crystal, system, method, remark, result
SiBrN(CH3)2 adsorbed on tetragonal MoSi2(110) with mixed Mo/Si termination, -, r2SCAN+rVV10//rev-vdW-DF2, the same calculation in rev-vdW-DF2 missed its lab check, "formation energy (against CH4(g), NH3(g), SiH4(g), HBr(g) and H2(g)) -0.82 eV"
α-cristobalite SiO2(101) with 4.9 Cl per nm², "surface Si atom (bonded to 3 O, and to O of the adsorbate; 2.4 Å below the adsorbate-free surface's top heavy atom) beside reacted atomic O (turned into ClO (with Cl from the slab, on Si)), coverage 0.61 per nm²", r2SCAN+rVV10, other products may be lower, bond length Si-O 1.61 Å; bond length Si-O (to the adsorbate) 1.65 Å
product adduct in the gas-phase ligand-exchange reaction of MoO2I2 with Si2H6 to give MoH(O)2I and SiH3SiH2I, multiplicity = 1, PW6B95-D3(BJ)//ωB97X-D3(BJ), not checked against measurements, enthalpy at 298 K relative to the separated reactants 38.6 kJ/mol
amorphous In-Ga-O with In:Ga = 1:1, "Ga atom (bonded to 4 O; 3.53 Å from the defect) at an O vacancy holding one H (charge -1; as H on metal; the missing O was bonded to 1 In and 2 Ga; nearest metals Ga at 1.9 Å, Ga at 2.1 Å, In at 2.2 Å, In at 3.5 Å and Ga at 3.7 Å)", DFT (r2SCAN), "such values missed their lab check; a learned potential made the glass; metals trap two of the electrons, and in HSE06 such forms are almost never as stable as charge +1; the sign means little, as η is near 1", quadrupole coupling C_Q of ⁷¹Ga 12.9 MHz; field-gradient asymmetry η 0.90
dissociation of cyclo[C(CH2CH3)CH2CH2CH2CH2]* into cyclo[C(CH2CH3)CH2CH2CH2CH]* and H* on the Si-terminated IrSi(011) surface (axes b < a < c), -, optB88-vdW//rev-vdW-DF2, not checked against measurements, reaction energy (each species adsorbed separately) 0.38 eV
gas-phase reaction GeCl3(OEt) → GeCl3 + OEt, -, a collision-limit estimate on PBE0-D3(BJ), not checked against measurements, log10 of an upper bound on the high-pressure rate constant in s⁻¹ (200 °C) -16.8; log10 of an upper bound on the high-pressure rate constant in s⁻¹ (300 °C) -10.3; log10 of an upper bound on the high-pressure rate constant in s⁻¹ (400 °C) -5.8
Ir(CO)2/Ir(111) adsorption system, -, rev-vdW-DF2, -, shortest bond from adsorbate Ir to surface Ir 2.63 Å; longest Ir-C bond length within the adsorbate 1.88 Å; C-O bond length within the adsorbate 1.15 Å
gas-phase dissociative ionization e⁻ + GaCl2(OMe) → GaCl2⁺ + OCH3 + 2 e⁻, -, r2SCAN-D4//ωB97X-D3(BJ), not checked against measurements, thermochemical threshold energy at 0 K 11.67 eV
aqueous cleavage of the Si-O bond of Si(OH)2-O in the ring Si(OH)2O(SiH2O)3 (a cluster model of SiO2) by water (helped by H3PO4), "3 extra explicit H2O, [etchant] = 1 M, associative pathway", LC-ωPBE-D3(BJ)/SMD//B3LYP-D4, this method missed its lab check, "Gibbs energy of the reactant complex relative to the separated reactants (25 °C) 20.4 kJ/mol; Gibbs energy of the first intermediate relative to the separated reactants (adduct, 25 °C) 87.6 kJ/mol; Gibbs energy of the second intermediate relative to the separated reactants (adduct, 25 °C) 90.5 kJ/mol; Gibbs energy of the third transition state relative to the separated reactants (Si-O breaks, 25 °C) 93.3 kJ/mol; Gibbs energy of the product complex relative to the separated reactants (25 °C) 22.8 kJ/mol"
amorphous InGaZnO4 of low density (5.53 g/cm³), "O atom (bonded to 1 In, 1 Ga and 2 Zn; 2.92 Å from the defect) at an O vacancy (charge 0; the missing O was bonded to 1 In and 2 Ga; nearest metals Ga at 1.6 Å, In at 1.7 Å, Ga at 2.5 Å, Zn at 3.0 Å and Ga at 3.5 Å)", DFT (r2SCAN), not checked against measurements; a learned potential made the glass; with the core hole its sign may differ, initial-state O 1s binding-energy shift (relative to its element's mean in the defect-free film) -0.06 eV; initial-state O 1s binding-energy shift (relative to the same atom without the defect) -0.33 eV
interstitial C solute at the asymmetric θ-CuAl2 grain boundary with boundary planes (-5 -3 4) and (-3 2 1) and misorientation angle 31°, "number 2 of 95 candidate sites, most stable first, ranked by a machine-learned force field, solute areal density 0.91 nm⁻²", RPBE, not checked against measurements, segregation energy from its most stable site in bulk CuAl2 (negative if bound) -0.41 eV
Si substituting for Ni at the metastable form of the coincidence interface of Si-terminated NiSi2(111) with N-terminated TiN(111), "TiN strained -2.8% and -2.8% to fit a 7:12 surface-cell match at 10.9°, antisite density one per 0.88 nm²", DFT-PBEsol, "not checked against measurements; an idealized interface, with no sites tried inside the TiN; the clean interface may be only metastable", segregation energy from a substitutional site in bulk NiSi2 (negative if bound) (most stable site) -2.25 eV